{"formula": "hafnon (hafnium silicate)", "case": "O-site F complexed with Hf-site Ti, charge +1, atom: Ti with 7 O at 1.94 to 2.27 Å, part of the defect", "xc": "HSE06 ΔSCF on r2SCAN geometries", "remark": "such values missed their lab check, which had only other elements", "Ti 2p BE shift referenced to the titanium-on-hafnium defect with charge 0 [eV]": 0.48}
{"formula": "4H-silicon carbide", "sg": "No. 186", "case": "C-site F complexed with Si-site Ti, 4H polytype, charge +3, on the C site with 4 Si at 1.88 to 1.90 Å and the Si site with 4 C at 1.88 to 1.89 Å, atom: Ti with 3 C at 1.96 to 2.00 Å and 1 F at 2.02 Å, part of the defect", "xc": "HSE06 ΔSCF on r2SCAN geometries", "remark": "such values missed their lab check, which had only other elements", "Ti 2p BE shift referenced to the titanium-on-silicon defect with charge 0 [eV]": 1.91}
{"formula": "MIM structure with a monoclinic HfO2(001) dielectric and TiN(111) electrodes", "case": "Ti atom (bonded to 1 H at 1.95 Å, 3 N at 2.03 to 2.10 Å and 1 O at 2.21 Å; bonded to the added H; in the electrode's outer plane) at interstitial H (0.9 Å outside the electrode's outer plane) in a stack", "xc": "r2SCAN ΔSCF", "remark": "atoms' shifts narrowly missed their lab check; one small model of the interface", "defect-induced shift in the Ti 2p binding energy of the same atom [eV]": 0.02}
{"formula": "tetragonal SrTiO3", "sg": "I4/mcm", "case": "Mo on Ti's site, charge +2, atom: Ti with 6 O at 1.93 to 1.98 Å, 5.5 Å from the defect", "xc": "PBEsol ΔSCF on r2SCAN geometries", "remark": "such values missed their lab check, which had only other elements", "ΔEB(Ti 2p) relative to the perfect crystal [eV]": 0.06}
{"formula": "bixbyite indium oxide", "case": "In-site Mg complexed with In-site Ti, charge 0, on the In site with 6 O at 2.18 Å and the In site with 6 O at 2.13 to 2.23 Å, atom: Ti with 6 O at 1.90 to 2.16 Å, part of the defect", "xc": "HSE06 ΔSCF on r2SCAN geometries", "remark": "such values missed their lab check, which had only other elements", "Ti 2p BE shift referenced to the titanium-on-indium defect with charge +1 [eV]": -0.41}